* tellurantimony (Sb2Te3), interstitial cobalt: r2SCAN+rVV10 (remark: this charge state isn't settled) dNN(Co–Te) at q = +1 2.77 angstrom, dNN(Co–Sb) at q = -1 2.50 angstrom